the (10-10) P2SeY3 surface (space group P-3m1) (Y (out of YP) termination above P (out of YP) and YSe) was studied in r2SCAN, where its isotropic part of the surface stress tensor (positive for tension) equals 0.2 N/m.
the (111) B2 MnRh surface (half a layer of Rh termination above Mn) was studied in r2SCAN, where its isotropic part of the surface stress tensor (positive for tension) equals 1.5 N/m.